formula & symmetry & case & theory & result \\
\hline
SbNO$_{2}$F$_{6}$ & Cmmm, #65 & at p = 2 GPa & HSE06+BSE & electron–hole binding energy of the lowest direct excitonic state 3.192 eV; lowest bright exciton energy 4.527 eV; reflectance (589 nm) 4.754 %; refractive index n (λ = 589 nm) 1.558 \\
lithium manganese chloride (Li$_{2}$MnCl$_{4}$) & I$\bar{4}$, #82 & moments aligned ↑↑↓ & DD-r2SCANH & largest on-site spin moment 4.577 μB \\
Be$_{4}$Cd$_{2}$Se$_{3}$Te$_{3}$ & P3m1, #156 & - & rSCAN & direction-averaged hole mass m$_{h}$ (harmonic mean) 0.404 mₑ \\
HgZn$_{5}$Se$_{3}$Te$_{3}$ & P3m1, #156 & at p = 0.5 GPa & DFT (r2SCAN) & lowest photon energy hν with α ≥ 10 μm⁻¹ 2.828 eV; reflectance (589 nm) 25.01 %; refractive index n (λ = 589 nm) 2.983; extinction coefficient at 589 nm 0.220; refractive index n (λ = 193 nm) 1.947; extinction coefficient at 193 nm 2.224 \\
tin titanium oxide (SnTiO$_{3}$) & Amm2, #38 & same cell size and shape as GeTiO$_{3}$ & DFT-PBEsol & direction-averaged hole mass m$_{h}$ (harmonic mean) 0.404 mₑ \\
Ti-Co-Al compound TiCoAl$_{2}$ & P4/mmm, #123 & - & DFT (r2SCAN) & C13 112.9 GPa; C33 202.7 GPa; C44 137.5 GPa; Poisson's ratio (Hill) 0.231; longitudinal sound velocity v$_{l}$ (polycrystalline) 7.539 km/s; v$_{t}$ (polycrystal) 4.458 km/s \\
Cu-In compound Cu$_{3}$In$_{2}$ & Fddd, #70 & - & DFT (r2SCAN) & mean atomic volume 16.5 Å3/atom \\
Fr$_{2}$TeCl$_{6}$ & Fm$\bar{3}$m, #225 & (110) biaxial strain, ε = +2.4% & DFT (r2SCAN) & mean atomic volume 35.1 Å3/atom \\
CH$_{4}$N$_{2}$Se & Pmc2$_{1}$, #26 & sheared by +1.8% between the [100] and [001] axes & r2SCAN+D3(BJ) & electron band mass 2.10 mₑ \\
C$_{7}$H$_{12}$Cl$_{6}$N$_{6}$O$_{6}$ & C2, #5 & at p = 3 GPa & HSE06+D3(BJ) & calculated bandgap energy 5.33 eV \\
molybdenum chromium silicide (Mo$_{4}$CrSi$_{3}$) & I4/mcm, #140 & (100) biaxial strain, ε = +1% & DFT (r2SCAN) & mean atomic volume 13.9 Å3/atom \\
Ag$_{3}$GeS$_{4}$ & Pmn2$_{1}$, #31 & - & DFT (r2SCAN) & mean atomic volume 22.3 Å3/atom \\